Computed values

Formula; Functional; Remark; Result
W-site Zr in free-standing 2H-WSe2 single layer; HSE06; not checked against measurements; defect formation energy in the neutral charge state, with chemical potentials set by hcp Zr and bcc W -0.98 eV
Al on W's site in free-standing monolayer 2H-WS2; rev-vdW-DF2; not checked against measurements; E_f (q = 0, fcc Al and bcc W references) 3.10 eV